With r2SCAN, we obtain for BiSb3Te6 (Pm) (remark: doubtful: it includes the strain energy of another functional's geometry) an energy of mixing from Bi2Te3 and Sb2Te3 in the R-3m structure of 1.619 meV/atom.